DFT results

crystal	theory	remark	adsorption Gibbs free energy ΔG_ads(T, p) at T = 200 °C and p = 10 Pa, harmonic approximation [eV]	adsorption Gibbs free energy ΔG_ads(T, p) at T = 300 °C and p = 10 Pa, harmonic approximation [eV]	adsorption Gibbs free energy ΔG_ads(T, p) at T = 400 °C and p = 10 Pa, harmonic approximation [eV]
SiCl₃N(C(CH₃)(NCH₃))(CH₃) fragment on Ni–Si-terminated NiSi (111)	optB88-vdW//rev-vdW-DF2	the same calculation in rev-vdW-DF2 missed its lab check on binding energies; a lower, chelated state may have been missed	0.26	0.60	0.93
TaCl₄ on Si-terminated TaSi₂(10-12)	optB88-vdW//rev-vdW-DF2	the same calculation in rev-vdW-DF2 missed its lab check on binding energies; some starts fell apart, so it may be short-lived	-0.94	-0.64	-0.36
HCHO/W(110)	r2SCAN+rVV10//rev-vdW-DF2	the same calculation in rev-vdW-DF2 missed its lab check on binding energies	-1.57	-1.31	-1.05
P(CH3)3 adsorbed on Al-terminated θ-CuAl2(001)	r2SCAN+rVV10//rev-vdW-DF2	the same calculation in rev-vdW-DF2 missed its lab check on binding energies	-0.09	0.15	0.39